Simulation summary

Mo diffusion in bulk fcc Ir by PBEsol (remark: the same calculation in r2SCAN missed its lab check) -> substitutional Mo energy relative to the most stable Mo site there 0.00 eV, ΔE(Mo_Ir–V_Ir) vs. the lowest-energy Mo configuration there 1.84 eV